First-principles data

According to r2SCAN+rVV10, α-SnS (space group Pnma) has a volumetric mass density of 5.10 g/cm3, an energy above the convex hull of competing phases of -87 meV per atom and an E_coh per atom of 3.79 eV per atom. In experiments on it, the density is 5.08 g/cm³ (orthorhombic) and the cohesive energy is 682 kJ/mol (heats of formation).
At the PBE level, Pt3Pd/Ir(111), 300 °C, 100 Pa shows a lowest swap energy with the first subsurface layer of 0.45 eV, an O + H barrier height of 0.89 eV, an activation energy for OH + H of 0.31 eV and a log10 of the cleaning time in s of -3.40.